Computed values

Compound; Symmetry; Case; Method; Result
cubic MnZrF6; Fm-3m; neutral Mn vacancy, 32-atom cell; optB88-vdW; "cell spin magnetic moment 13 Bohr magnetons; maximum local spin moment 3.971 Bohr magnetons"
(110)-oriented ordered Mg0.8Zn0.2O surface; #12; slab thickness = 5.6 Å; GGA-PBEsol; conduction band minimum below the vacuum level 3.37 eV